{"compound": "cleavage of the SiHF-Si backbond by OH⁻ in water on an edge of the H-capped Si10 cage model of Si(100)", "system": "associative attack at 1 molar etchant, with 3 more water molecules included explicitly", "method": "PBE0-D3(BJ)/SMD//B3LYP-D4", "remark": "this method missed its lab check", "Gibbs free energy of association of the separated reactants into the reactant complex at 25 °C [kJ mol⁻¹]": 47.1, "Gibbs free energy of the first intermediate (adduct) relative to the separated reactants at 25 °C [kJ mol⁻¹]": -20.3, "ΔG of the second intermediate vs. separated reactants (bond broken, new group bound to the center, 25 °C) [kJ mol⁻¹]": -15.7, "ΔG‡ for H transfer via TS3 measured from the separated reactants at 25 °C [kJ mol⁻¹]": -7.0, "G(product complex) − G(separated reactants) at 25 °C [kJ mol⁻¹]": -76.9}
{"compound": "the aqueous cleavage of the Y-O bond of YF2(H2O)-OY(OH)2(H2O) (a cluster model of Y2O3) by HF with H3O⁺", "system": "3 further explicit waters, etchant at 1 mol/L, its parts already together, a path on which the metal first binds the new group", "method": "LC-ωPBE-D3(BJ)/SMD//B3LYP-D4", "remark": "this method missed its lab check; includes the metal's uptake of water; the metal may hold too few waters; forms with a further bridge, which can be much lower, were left out", "Gibbs free energy of association of the separated reactants into the reactant complex at 25 °C [kJ mol⁻¹]": -164.4, "Gibbs energy of activation Δ‡G for TS1 measured from the isolated reactants (formation of the Y-F bond, 25 °C) [kJ mol⁻¹]": -149.7, "free energy at 25 °C of the intermediate with the bond unbroken and a new non-aqua ligand on the metal centre, relative to the isolated reactants [kJ mol⁻¹]": -202.3, "ΔG of TS2 vs. separated reactants (Y–O cleavage, 25 °C) [kJ mol⁻¹]": -164.2, "G(product complex) − G(separated reactants) at 25 °C [kJ mol⁻¹]": -171.0}
{"compound": "Si–H bond cleavage in Si(SiH3)2(OH)-H (Si cluster model) by H2O in aqueous solution", "system": "associative route in pure H₂O, 3 explicit waters in addition to the reactants", "method": "ωB97M-V/SMD//B3LYP-D4", "remark": "this method missed its lab check", "Gibbs free energy of association of the separated reactants into the reactant complex at 25 °C [kJ mol⁻¹]": 12.1, "Gibbs free energy of the intermediate (adduct) relative to the separated reactants at 25 °C [kJ mol⁻¹]": 95.8, "free energy of the second transition state (Si–H bond breaking and hydrogen transfer) with respect to the isolated reactants at 25 °C [kJ mol⁻¹]": 99.6, "G(product complex) − G(separated reactants) at 25 °C [kJ mol⁻¹]": -59.2}
{"compound": "aqueous-phase rupture of the Si–O linkage by H3PO4 in tin silicate modeled as the cluster Si(OH)3-OSn(OH)3", "system": "associative attack at 1 molar etchant, with 3 more water molecules included explicitly", "method": "PBE0-D3(BJ)/SMD//B3LYP-D4", "remark": "this method missed its lab check; includes the metal's uptake of water; the metal may hold too few waters; forms with a further bridge, which can be much lower, were left out", "Gibbs free energy of association of the separated reactants into the reactant complex at 25 °C [kJ mol⁻¹]": -35.2, "Gibbs energy of activation Δ‡G for TS1 measured from the isolated reactants (formation of the Si-O bond, 25 °C) [kJ mol⁻¹]": 5.3, "Gibbs free energy of the first intermediate (adduct) relative to the separated reactants at 25 °C [kJ mol⁻¹]": -1.3, "Gibbs free energy change from the isolated reactants to the second transition state (hydrogen transfer) at 25 °C [kJ mol⁻¹]": 4.7, "ΔG(IM2) relative to isolated reactants (adduct, T = 25 °C) [kJ mol⁻¹]": 4.6, "Gibbs free energy of the third intermediate (adduct) relative to the separated reactants at 25 °C [kJ mol⁻¹]": 14.7}
{"compound": "aqueous reaction between the HF2⁻ anion and Si(OH)2F-H that breaks the Si–H bond", "system": "associative attack at 1 molar etchant, with 3 more water molecules included explicitly", "method": "PBE0-D3(BJ)/SMD//B3LYP-D4", "remark": "this method missed its lab check", "Gibbs free energy of association of the separated reactants into the reactant complex at 25 °C [kJ mol⁻¹]": 1.9, "Gibbs energy of activation Δ‡G for TS1 measured from the isolated reactants (formation of the Si-F bond, 25 °C) [kJ mol⁻¹]": 24.6, "Gibbs free energy of the intermediate (adduct) relative to the separated reactants at 25 °C [kJ mol⁻¹]": 6.1, "free energy of the second transition state (Si–H bond breaking and hydrogen transfer) with respect to the isolated reactants at 25 °C [kJ mol⁻¹]": 51.9, "G(product complex) − G(separated reactants) at 25 °C [kJ mol⁻¹]": -84.1}
{"compound": "Ge–H oxidation reaction between GeF3-H and H2O2 in water", "system": "reactants plus 3 explicit H2O, etchant conc. 1 M, multistep oxidative route", "method": "ωB97M-V/SMD//B3LYP-D4", "remark": "this method missed its lab check", "Gibbs free energy of association of the separated reactants into the reactant complex at 25 °C [kJ mol⁻¹]": 36.6, "Gibbs energy of the first transition state relative to the separated reactants (2 Ge-O bonds form, 25 °C) [kJ/mol]": 48.7, "Gibbs free energy of the first intermediate (adduct) relative to the separated reactants at 25 °C [kJ mol⁻¹]": 9.8, "ΔG(IM2) relative to isolated reactants (adduct, T = 25 °C) [kJ mol⁻¹]": 36.1, "G(product complex) − G(separated reactants) at 25 °C [kJ mol⁻¹]": -375.2}
{"compound": "the aqueous cleavage of the Si-Si bond of SiH3-SiH3 (a cluster model of silicon) by HF with H3O⁺", "system": "3 further explicit waters, etchant at 1 mol/L, its parts already together, direct path with no adduct", "method": "ωB97M-V/C-PCM//B3LYP-D4", "remark": "this method missed its lab check", "Gibbs free energy of association of the separated reactants into the reactant complex at 25 °C [kJ mol⁻¹]": 35.5, "Gibbs energy of activation Δ‡G at 25 °C referenced to the separated reactants (Si–F bond making, Si–Si bond breaking, 3 hydrogen transfers) [kJ mol⁻¹]": 155.9, "G(product complex) − G(separated reactants) at 25 °C [kJ mol⁻¹]": -56.0}
{"compound": "HF-promoted hydrolytic cleavage of the Ge–F bond in the [GeF4-F]⁻ anion in water", "system": "associative attack at 1 molar etchant, with 3 more water molecules included explicitly", "method": "ωB97M-V/C-PCM//B3LYP-D4", "remark": "this method missed its lab check", "Gibbs free energy of association of the separated reactants into the reactant complex at 25 °C [kJ mol⁻¹]": 32.7, "Gibbs energy of activation Δ‡G for TS1 measured from the isolated reactants (formation of the Ge-O bond, 25 °C) [kJ mol⁻¹]": 35.6, "Gibbs free energy of the intermediate (adduct) relative to the separated reactants at 25 °C [kJ mol⁻¹]": -10.8, "Gibbs free energy ΔG at 25 °C of the second transition state, involving cleavage of the Ge–F bond and 4 hydrogen transfers, referenced to infinitely separated reactants [kJ mol⁻¹]": 49.7, "G(product complex) − G(separated reactants) at 25 °C [kJ mol⁻¹]": 35.1}